{"formula": "Cu3InO2", "sg": "Pmma", "xc": "r²SCAN", "longest center-to-vertex distance in the In coordination polyhedron [angstrom]": 2.402}
{"formula": "Ge2S2Sb2Te3", "sg": "Cm", "xc": "SevenNet-0 (machine-learned potential)", "volume [Å³/atom]": 32}